Simulation summary

Task: estimate the r2SCAN+rVV10 result for a free-standing (100) film of 3 cation layers cut from brookite (Pbca) TiO2 (indexed on a 9.2 × 5.4 × 5.1 Å cell, bare) (remark: not checked against measurements; the k-mesh can miss a band edge).
Answer: ionisation energy on the higher-vacuum-level side 8.36 eV, ionization energy of the surface with the lower vacuum level 8.19 eV, E_EA on the high-vacuum-level side of the film 5.19 eV, electron affinity relative to the lower of the film's two vacuum levels 5.01 eV and theoretical band gap (counting any surface states) 3.18 eV

Q: What does LAK on r2SCAN geometries give for a Zn atom (neighbours O at 1.91, 2.00 and 2.03 Å; nearest metal Zn at 2.90 Å; 2.0 Å from the defect) at an O vacancy (charge +1; the missing O was bonded to 2 Ga and 2 Zn; nearest metals Ga at 1.8 Å, Zn at 2.0 Å, Zn at 2.3 Å, Ga at 2.4 Å and Ga at 3.6 Å) in amorphous InGaZnO4 (cooled at 3 K/ps) (remark: a learned potential made the glass; this form is never the stable one in HSE06)?
A: The spin-up minus spin-down s-electron count in the atomic PAW sphere is 0.016 electrons, the spin-up minus spin-down p occupancy of the atom's PAW sphere is 0.028 electrons and the spin-up minus spin-down d occupation in the atom's PAW sphere is 0.019 electrons.

Q: What does rev-vdW-DF2//r2SCAN+rVV10 give for tetrakis(dimethylamido)zirconium adsorbed on bare TiN(100) (1.16 nm² cell) (remark: not checked against measurements)?
A: The E_ads of the molecule (negative = bound) is -2.66 eV.

Q: What does rev-vdW-DF2 give for the reaction cyclo[C(CHC)CCHCHCH]* → cyclo[C(CHC)CCCHCH]* + H* on Al-terminated RuAl(100) (remark: not checked against measurements)?
A: The energy change of the surface reaction, each species adsorbed on its own is 0.33 eV.

Task: estimate the transition-state theory on r2SCAN+rVV10 result for the reaction [CHO2]* + HfCl4 → Cl* + [CHO2]HfCl3* at a full inhibitor layer of HCOOH (bound by HCOOH → CHO2* + ½ H2; 6.7 per nm²) on bare Cu(111) slab (1.48 nm² cell, gas at 10 Pa) (remark: not checked against measurements; with estimated vibrations).
Answer: Arrhenius activation energy at 250 °C, relative to the adsorbed state 0.11 eV, log10(ν / s⁻¹) of the reaction out of the adsorbed state at 250 °C 13.1, log10 of the surface reaction rate constant relative to the adsorbed state, k in s⁻¹, T = 250 °C 12.1, decadic logarithm of the reverse reaction rate constant, k in s⁻¹, at 250 °C 7.6 and log10 of the forward rate per site in s⁻¹ at 250 °C, ignoring the reverse reaction 4.1

Q: What does DFT (r2SCAN) give for an In atom (bonded to 6 O; 3.68 Å from the defect) at an O vacancy holding one H (charge -1; as H on metal; the missing O was bonded to 2 In and 1 Ga; nearest metals In at 1.8 Å, In at 2.1 Å, Ga at 2.1 Å, In at 3.7 Å and Ga at 3.7 Å) in amorphous In-Ga oxide (In:Ga = 1:1) (remark: not checked against measurements; a learned potential made the glass; metals trap two of the electrons, and in HSE06 such forms are almost never as stable as charge +1; without the cell's charged background, about 0.2 eV higher per unit of positive charge; with the core hole its sign may differ)?
A: The In 1s binding energy shift in the initial-state approximation, relative to the In mean in the pristine film is -0.05 eV and the initial-state indium 1s core-electron binding energy minus that of the same atom without the defect is 0.03 eV.

Task: estimate the PBE0-D3(BJ)//ωB97X-D3(BJ) result for the gas-phase dissociative electron attachment e⁻ + TiCl4(NCMe) → TiCl3(NCMe) + Cl⁻ (NCMe: acetonitrile) (remark: not checked against measurements).
Answer: thermochemical threshold E_th(0 K) -0.44 eV

Task: estimate the B2GP-PLYP-D3(BJ)//ωB97X-D3(BJ) result for ion-pair production in the gas phase (e + WBr3 → WBr2⁺ + Br⁻ + e) (remark: not checked against measurements).
Answer: thermochemical threshold E_th(0 K) 8.44 eV